First-principles data

r2SCAN+rVV10 gives Y2Pd12P7 [P-6] a density of 8.62 g/cm³, a cohesive energy of 4.88 eV/atom and a states at Fermi level of 0.488 per eV per atom.
r2SCAN+rVV10 predicts that CsLaThGeS2 [P3m1] has a density of 5.73 g/cm³, an energy above competing phases of 56 meV/atom and a cohesive energy of 5.30 eV/atom.
r2SCAN gives CaTh$_4$(AsO$_4$)$_6$ [P1] a density of 5.61 g/cm³, an energy above competing phases of 3 meV/atom and a cohesive energy of 5.66 eV/atom.
r2SCAN+rVV10 gives Cs$_2$TiTe$_3$ [Cmcm] a density of 4.62 g/cm³, an energy above competing phases of -25 meV/atom and a cohesive energy of 3.47 eV/atom.
Experiment gives AlSb (F-43m) a density of 4.26 g/cm³ (300 K) and a cohesive energy of 3.3 eV per atom (zincblende). r2SCAN+rVV10 predicts that AlSb has a density of 4.23 g/cm³, an energy above competing phases of -238 meV/atom and a cohesive energy of 3.51 eV/atom.
r2SCAN+U+rVV10 gives CuMg(OH)3 [P212121] a density of 3.34 g/cm³ and an energy above competing phases of 35 meV/atom.
When Sn3N4 (Fd-3m) is measured, the density is 7.42 g/cm³ (γ, spinel). r2SCAN gives spinel Sn$_3$N$_4$ [Fd-3m] a density of 7.41 g/cm³ and a cohesive energy of 4.02 eV/atom.
r2SCAN+rVV10 predicts that In$_4$As$_3$Te [I-42m] has a density of 5.41 g/cm³, an energy above competing phases of 108 meV/atom, a cohesive energy of 3.05 eV/atom and a states at Fermi level of 0.30 per eV per atom.